When V2O5 (Pmmn) is measured, the band gap is 2.34 eV. When β-V2O5 (space group P21/m) is calculated with GW (G0W0@r2SCAN), the computed widest gap in the density of states around E_F is 2.881 eV and the computed occupied-unoccupied gap is 2.881 eV.

When a substitutional tellurium impurity at the bromine site (5-fold site) in Rb2HfClBr5 (space group I4mm) (site fraction 1/20) is calculated with HSE (remark: doubtful: the cell's symmetry or starting geometry may have kept it from a lower structure), the computed widest gap in the density of states around E_F is 1.698 eV and the computed occupied-unoccupied gap is 1.489 eV.